DFT results

β-Si₃N₄ (P6₃/m), Irᵢ, net spin 2 μB at charge +1 and 1 μB at charge 0 / DD-r²SCAN (remark: from an extrapolated curve; such barriers missed their lab check, and real ones can be far lower) / classical thermal barrier for hole capture from the 1D configuration-coordinate model, starting charge state 0: 1.32 eV
unimolecular gas-phase decomposition of WCl₅(SH) to WCl₅ + SH / B2GP-PLYP-D3(BJ)//ωB97X-D3(BJ) (remark: not checked against measurements) / bond dissociation energy D_0: 1.66 eV
a-SiCN:H (39 at.% H, Si₃₆N₂₂C₂₈H₅₄), reaction Si-C + H2O → Si-OH + H-C of one molecule with one Si-C bond, at one 1.85 Å bond picked as typical, with the attacked Si bonded to 1 H, 1 N and 2 C, and the leaving C to 1 H and 3 Si at angles of 106°, 110° and 116° to the bond / r²SCAN on r²SCAN+rVV10 geometries (remark: not checked against measurements; the glass is a bond-switching model) / energy of the molecular precursor state relative to the gas-phase molecule plus the empty glass: -0.48 eV
the reaction H2* → 2 H* on Ir(211) / optB88-vdW//rev-vdW-DF2 (remark: the same calculation in rev-vdW-DF2 missed its lab check; it probably has a faster way to split; the saddle is mainly another motion than the bond's breaking) / energy barrier for the surface reaction from the adsorbed initial state: 0.12 eV / ETS − E(gas-phase reactant): 0.04 eV
gallium–krypton neutral-atom pair in isolation, lowest electronic state found, relative to the separate atoms / scalar-relativistic r²SCAN (remark: not checked against measurements) / interaction energy ΔE_int at 0.6 Å: 1015.5 eV / interaction energy ΔE_int at 0.7 Å: 570.5 eV / interaction energy ΔE_int at 0.8 Å: 329.1 eV / interaction energy ΔE_int at 0.9 Å: 201.2 eV / interaction energy ΔE_int at 1 Å: 129.1 eV / interaction energy ΔE_int at 1.1 Å: 85.59 eV
gas-phase dissociative electron attachment e⁻ + Mg(NEt2)(OH) → Mg(OH)⁻ + NEt2 / ωB97M-V//ωB97X-D3(BJ) (remark: not checked against measurements) / thermochemical threshold Eth(0 K): 1.85 eV
cubic CaF₂ (Fm3̄m), W_{Ca} / HSE06 (remark: spin-orbit coupling matters here, and is left out; less sure for a partly filled d or f shell; the carriers may be the host's own; a charge may not be stable; the host's gap may be too narrow) / (+3/+4) level relative to the valence band maximum: 1.70 eV / (+3/+4) level's depth below the conduction band minimum: 7.74 eV
Al2O3 on 4H-SiC(0001), model's 4 O atoms bonded to two Al and one C in the amorphous Al2O3 in a stack / PBEsol on HSE06 geometries (remark: atoms' shifts narrowly missed their lab check; one small model of the interface) / average O 1s binding-energy shift in the initial-state approximation, referenced to the mean of the oxygen atoms inside the amorphous Al₂O₃: 1.08 eV / minimum O 1s binding-energy shift in the initial-state approximation, referenced to the mean line inside the amorphous Al₂O₃ layer: 0.57 eV / maximum initial-state O 1s XPS chemical shift, measured from the mean peak position inside the amorphous Al₂O₃: 1.44 eV